DFT results

Crystal	Symmetry	Case	Functional	Result
RuO4	I-42m	at 1.5 GPa	MN12-SX	calculated smallest direct gap 4.069 eV
In3AlAs2Bi2	P3m1	with the lattice vectors of In3AlAs2Sb2	mTASK	density of states N(E) averaged over approximately EF ± 0.2 eV 0.032 states/eV per atom
Ir2HfB2	I4/mmm	-	DFT-HSE06	volume 12 Å³/atom
ZrSn2Ga	I4/mmm	-	r2SCAN+D3(BJ)-ATM	density of states N(E) averaged over approximately EF ± 0.2 eV 0.662 states/eV per atom; mean magnitude of the group velocity on the Fermi surface 4.643 10⁵ m/s